{"formula": "C2/Rh(100)", "xc": "rev-vdW-DF2", "shortest bond from adsorbate C to surface Rh [Å]": 1.88, "C-C bond length within the adsorbate [Å]": 1.33}